Q: What does vdW-DF3-opt2 give for B2 RuAl (Pm-3m, #221) (+1.5% biaxial strain in the (110) plane)?
A: The density of states within about 0.2 eV of the Fermi level is 0.819 states/eV per atom, the mean Fermi velocity is 5.405 10⁵ m/s, the energy relative to the unstrained cell is 7.329 meV/atom and the mean in-plane stress, positive in tension is 5.684 GPa.

Task: estimate the DFT-r2SCAN result for In3GaP4 (Pm, #6).
Answer: lowest optical phonon at the zone centre (negative if imaginary) 55.03 cm⁻¹

Task: estimate the PET-OMAD-S (machine-learned potential) result for V3Mo5 (Im-3m).
Answer: volume 14 Å³/atom

Task: estimate the AM05 result for ZrSi2C3 (Imm2, #44) (+1.5% uniaxial strain along [010]).
Answer: volume 12 Å³/atom

Task: estimate the DFT-PBEsol result for Be4IrGa (F-43m).
Answer: bulk modulus 190 GPa

Q: What does DFT-PBEsol give for LaZnAuAg (R3m, #160)?
A: The elastic Debye temperature is 169.0 K.

Q: What does DFT-r2SCAN give for RbIrS2 (R-3m, #166)?
A: The lowest optical phonon at the zone centre (negative if imaginary) is 78.43 cm⁻¹, the mean lattice thermal conductivity at 300 K is 11.42 W/(m K), the lattice thermal conductivity across the c axis at 300 K is 15.17 W/(m K), the lattice thermal conductivity along the c axis at 300 K is 3.913 W/(m K) and the mean lattice thermal conductivity at 300 K with a single isotope of each element is 11.71 W/(m K).

Q: What does DFT-r2SCAN give for HfRuVSi2 (I-4m2, #119) (remark: doubtful; without LO-TO splitting)?
A: The highest zone-center phonon is 516 cm-1.

Q: What does DFT-r2SCAN give for Zr8SeS3 (Imm2, #44)?
A: The volume is 21 Å³/atom.

Q: What does DFT-r2SCAN give for Pb4Cd2SeTe5 (P3m1, #156)?
A: The hole mass (harmonic mean over directions) is 0.420 m_e.

Task: estimate the DFT-PBEsol result for SrSn2Te3 (P-3m1, #164).
Answer: lowest optical phonon at the zone centre (negative if imaginary) 49.92 cm⁻¹

Q: What does DFT-PBEsol give for BaSrLaTaO6 (Cm) (remark: without LO-TO splitting)?
A: The highest zone-center phonon is 767 cm-1.